Crystal & Symmetry & Functional & Mean atomic volume [Å³/atom] \\
\hline
Si3Sr2 & Cmcm, No. 63 & DFT (r2SCAN) & 25 \\
UTaC2 & R-3m & DFT (PBEsol) & 12 \\
As3KPd5 & Cmcm, No. 63 & DFT (r2SCAN) & 19 \\
MoNiP2 & P63/mmc & DFT (r2SCAN) & 13 \\
PtTl & P6_3/mmc, No. 194 & DFT (r2SCAN) & 22 \\
In3SbSe2 & Immm & DFT (r2SCAN) & 26 \\
Co3Ga2Al2 & R-3m & DFT (r2SCAN) & 13 \\
Lu24Cu23ScO72 & P-1 & r2SCAN+U & 11 \\
molybdenum dinitride (MoN2) & P-6m2, No. 187 & DFT (r2SCAN) & 9 \\
InPt & C2/m, No. 12 & revTPSS & 18 \\
Al7Cu5U & Imm2, No. 44 & DFT (r2SCAN) & 15 \\
LaPtSi2 & Cmcm, No. 63 & DFT (r2SCAN) & 20 \\
Sc6Se5 & C2/m & DFT (r2SCAN) & 21 \\
La15Mo8O48Sc & Cm, No. 8 & hybrid DFT (HSE06) & 16 \\
AgBi3 & Cmcm, No. 63 & rev-vdW-DF2 & 29 \\
MgCoNi & Cmcm & DFT (r2SCAN) & 13 \\